First-principles data

compound & symmetry & system & method & result \\
\hline
Cu5Ni5Ti2 & Pmma & (2,2) superlattice & BEEF-vdW & DOS near E_F (about ±0.4 eV) 0.599 states/eV per atom \\
Li2TiCrSe4 & P2/m & - & r2SCAN & DOS near E_F (about ±0.4 eV) 0.321 states/eV per atom; spin polarisation near the Fermi level 96.21 %; largest single-site spin moment (m_max) 3.296 Bohr magnetons \\
AuNiSn4 & P4/mmm & - & optB88-vdW & DOS near E_F (about ±0.4 eV) 0.461 states/eV per atom \\
AgAu & Pbcm & (2,2) superlattice & LDA & DOS near E_F (about ±0.4 eV) 0.297 states/eV per atom \\